Simulation summary

[DFT (LDA)] rhombohedral GeBiSbSe4 (R3m): formation enthalpy = -0.3 eV atom⁻¹